Computed values

With r2SCAN, we obtain for a (22-1) slab of VO<sub>2</sub> in P2<sub>1</sub>/c a surface energy σ of 0.7 J/m^2. Calculations on the (01-12) surface of TiGeCl6 in R3 with r2SCAN+rVV10 yield a surface energy σ of 0.2 J/m^2. Calculations on a (011) slab of Ga<sub>5</sub>InZn<sub>2</sub>Li<sub>2</sub>As<sub>8</sub> in Pmm2 with r2SCAN+rVV10 yield a surface energy σ of 0.8 J/m^2. With r2SCAN, we obtain for a (10-11) slab of TaAl<sub>3</sub>Ga<sub>2</sub>PbO<sub>11</sub> in P6<sub>3</sub>mc a surface energy σ of 1.4 J/m^2. With r2SCAN, we obtain for a (010) slab of Ti<sub>12</sub>La<sub>2</sub>Ba<sub>9</sub>O<sub>36</sub> in Cm (remark: perhaps lowered by a distortion) a surface energy σ of 1.3 J/m^2. Calculations on a (102) slab of SnTiZr<sub>4</sub>O<sub>12</sub> in P2<sub>1</sub> with r2SCAN yield a surface energy σ of 1.3 J/m^2. Calculations on a (111) slab of K<sub>2</sub>Mg<sub>2</sub>S<sub>3</sub>O<sub>12</sub> in P2<sub>1</sub>3 with r2SCAN yield a surface energy σ of 0.7 J/m^2. With r2SCAN, we obtain for a (101) slab of Hf<sub>2</sub>GeO<sub>6</sub> in P4<sub>2</sub>/mnm a surface energy σ of 1.3 J/m^2. With r2SCAN+rVV10, we obtain for a (021) slab of SnCdCu<sub>2</sub>Te<sub>3</sub>S in Cm (remark: may be polar) a surface energy σ of 0.5 J/m^2. With r2SCAN, we obtain for the (0001) surface of Co2Al4O9 in P-3c1 (no spin) a surface energy σ of 1.8 J/m^2. With r2SCAN+rVV10, we obtain for a (001) slab of YS<sub>2</sub> in P4/nmm a surface energy σ of 0.7 J/m^2. Calculations on a (110) slab of AlCsSeS in P2<sub>1</sub>/c with r2SCAN yield a surface energy σ of 0.1 J/m^2.